{"formula": "α-ThSi2-type LaGe2", "sg": "I41/amd", "case": "(105) surface", "xc": "RPBE", "adsorption energy of H by RPBE [eV]": 0.141, "adsorption energy of CO by RPBE [eV]": -0.40, "adsorption energy of H less that of CO by RPBE [eV]": 0.54}
{"formula": "CuGePSe", "sg": "R3m", "xc": "RPBE", "remark": "−0.89 eV on another face", "adsorption energy of H by RPBE [eV]": 0.13}
{"formula": "CrB-type scandium monosilicide(0 1 0)", "sg": "Cmcm", "xc": "RPBE", "adsorption energy of H by RPBE [eV]": -0.23, "adsorption energy of NH2 by RPBE [eV]": -0.96, "adsorption energy of H less that of NH2 by RPBE [eV]": 0.74}
{"formula": "rhombohedral PdAl(11-20)", "xc": "RPBE", "adsorption energy of H by RPBE [eV]": -0.037, "adsorption energy of CO by RPBE [eV]": -0.83, "adsorption energy of H less that of CO by RPBE [eV]": 0.79}